crystal & space group & case & theory & result \\
\hline
potassium lithium niobium oxide (KLiNb$_{2}$O$_{6}$) & Amm2 & - & MS0 & harmonic mean of the directional hole effective masses 1.602 m0 \\
intermetallic Co$_{3}$Pd$_{2}$Pt$_{3}$ & P3m1 & - & GGA-PBEsol & cell volume per atom 13.5 Å³ per atom \\
ZrPt5Co2 & I4/mmm & spins ferromagnetic & r²SCAN & DOS near E$_{F}$ (about ±0.4 eV) 0.698 states/eV per atom; electron spin polarization in an energy window around E$_{F}$ -40.32 %; highest spin moment of any atom 2.219 μB \\
YHfNO2 & I212121 & at 10 GPa & PET-OMat-S+D3(BJ) (machine-learned potential) & cell volume per atom 12.4 Å³ per atom \\